Simulation summary

With DFT (PBEsol), we obtain for niobium at the titanium position in LaLiO<sub>6</sub>Ti<sub>2</sub> in Pmm2, orthorhombic (1/8 substitution) (remark: doubtful) a total magnetic moment per cell of 0.449 Bohr magnetons and a maximum local spin moment of 0.044 Bohr magnetons.

With DFT-LDA, we obtain for GeHf<sub>2</sub>O<sub>8</sub>Sn in Immm, orthorhombic an aggregate compressional wave velocity V<sub>P</sub> of 6.709 km/s, a shear sound speed (polycrystalline) of 3.565 km/s and a θ<sub>D</sub> from the mean sound velocity of 527.8 K.

Calculations on the (10-10) surface of MoN in P6<sub>3</sub>/mmc, hexagonal (film thickness 9.9 Å) with DFT (PBE) yield a mean nearest-neighbor separation of 2.128 Å, a distance between the top and bottom atomic planes of the slab of 8.816 Å and a separation of the closest pair of atoms of 2.093 Å.

Calculations on a (100) slab of BaIn<sub>4</sub> (t ≈ 7 Å, outermost In atoms replaced with Al) with DFT (PBEsol) (remark: doubtful) yield an electronic density of states near the Fermi level (within about 0.2 eV) of 0.808 states/eV per atom.